First-principles data

Calculations on Ba3Ni4Ga2 (C2/m) with DFT-r2SCAN yield a first-neighbor distance r(Ni–Ni) of 2.41 Å, a nearest-neighbour Ni–Ga distance of 2.42 Å and a nearest-neighbour Ba–Ni distance of 3.09 Å.

Calculations on Ba4Pt (Pm-3m) with DFT-r2SCAN yield a nearest-neighbour Ba–Pt distance of 3.19 Å and a first-neighbor distance r(Ba–Ba) of 4.51 Å.

With DFT-r2SCAN, we obtain for ZrRu4Al3 (P4/mmm) a nearest-neighbour Ru–Al distance of 2.60 Å and a nearest-neighbour Zr–Ru distance of 2.70 Å.

Calculations on Ca3In2P4 (C2/c) with DFT-r2SCAN yield a nearest-neighbour In–P distance of 2.54 Å and a nearest-neighbour Ca–P distance of 2.86 Å.